Simulation summary

[r²SCAN on r²SCAN+rVV10 geometries] hydroxylated α-cristobalite SiO₂(101) (single silanols, 4.9 OH/nm²), surface O atom (bonded to H and Si, and to Zr of the adsorbate; level with the adsorbate-free surface's top heavy atom) beside reacted Zr(NMe2)4 (turned into C8H26N4Zr (with H2 from the slab, on O)), coverage 0.61 per nm² (remark: other products may be lower): Bader charge of O (ground state) = -1.42 e, Bader charge of O (with the core hole, counting its charge) = -0.89 e
[LAK on r²SCAN geometries] amorphous InGaZnO₄ quenched at 270 K/ps, Zn atom (bonded to 5 O; to 4 O without the defect; 3.71 Å from the defect) at interstitial H (charge +1; as a hydroxyl; nearest metals Ga at 2.5 Å, In at 2.7 Å, Zn at 3.0 Å, In at 3.2 Å and Ga at 3.6 Å) (remark: such values missed their lab check; a learned potential made the glass): quadrupole coupling C_Q of ⁶⁷Zn = 24.0 MHz